| formula | symmetry | system | theory | result |
|---|---|---|---|---|
| Ni-Cu-Sn compound NiCu<sub>5</sub>Sn<sub>2</sub> | Amm2 | on the lattice of AgCu5Sn2 | PBEsol | calculated bandgap energy 0.0 eV |
| SnW<sub>2</sub>Se<sub>4</sub>STe | Cm | - | r²SCAN+rVV10 | density 7.482 g/cc; average nearest-neighbour interatomic distance 2.542 angstrom; lattice parameter a 17.88 angstrom; b lattice parameter 3.449 angstrom; cell length c 7.350 angstrom; angle β between the conventional lattice vectors a and c 109.6 deg |